Task: estimate the MACE-MPA-0 (machine-learned potential) result for NaAgSe (Cmme) (remark: doubtful: it relaxed to a cell whose proportions differ from the given one's by over 8%).
Answer: minimum optical phonon frequency ω_min at the Γ point (imaginary modes negative) 44.38 cm⁻¹

Q: What does GGA-PBEsol give for LiPbCl3 (Pm)?
A: The minimum optical phonon frequency ω_min at the Γ point (imaginary modes negative) is 57.70 cm⁻¹, the average ε_∞ is 3.343 and the orientationally averaged refractive index in the long-wavelength limit is 1.828.

Q: What does r²SCAN give for Heusler HfPd2Sn (Fm-3m)?
A: The minimum optical phonon frequency ω_min at the Γ point (imaginary modes negative) is 89.40 cm⁻¹.

Task: estimate the r²SCAN result for B19 TiPt (+1% equibiaxial strain in (001)).
Answer: minimum optical phonon frequency ω_min at the Γ point (imaginary modes negative) 68.31 cm⁻¹

Task: estimate the GGA-PBEsol result for HgTlAlSeTe3 (P1).
Answer: minimum optical phonon frequency ω_min at the Γ point (imaginary modes negative) 35.83 cm⁻¹

Q: What does r²SCAN give for Te (R-3) (at 1.5 gigapascals)?
A: The minimum optical phonon frequency ω_min at the Γ point (imaginary modes negative) is 66.14 cm⁻¹.

Q: What does GGA-PBEsol give for AlNbO4 (P2/c) (+1% equibiaxial strain in (100))?
A: The minimum optical phonon frequency ω_min at the Γ point (imaginary modes negative) is 148.8 cm⁻¹, the average ε_∞ is 5.050 and the orientationally averaged refractive index in the long-wavelength limit is 2.247.

Task: estimate the PET-OMAD-S (machine-learned potential) result for hcp Ru (P63/mmc) (+1.5% uniaxial strain along [11-20]).
Answer: minimum optical phonon frequency ω_min at the Γ point (imaginary modes negative) 208.3 cm⁻¹

Q: What does HSE give for Cd3Zn2Se2Te3 (R3m) (under biaxial strain of +1.5% in the (0001) plane, other dimensions fixed)?
A: The minimum optical phonon frequency ω_min at the Γ point (imaginary modes negative) is 25.77 cm⁻¹.

Task: estimate the EAM (force field) result for Ti2CuPd5 (I4/mmm) (-2.4% biaxial strain in the (001) plane).
Answer: minimum optical phonon frequency ω_min at the Γ point (imaginary modes negative) 43.98 cm⁻¹

Q: What does MACE-MPA-0 (machine-learned potential) give for AuPbAsO4 (P-1) (remark: doubtful: it relaxed to a cell whose proportions differ from the given one's by over 8%)?
A: The minimum optical phonon frequency ω_min at the Γ point (imaginary modes negative) is 45.62 cm⁻¹.

Task: estimate the GGA-PBEsol result for WPd2 (I4/mmm).
Answer: minimum optical phonon frequency ω_min at the Γ point (imaginary modes negative) 110.1 cm⁻¹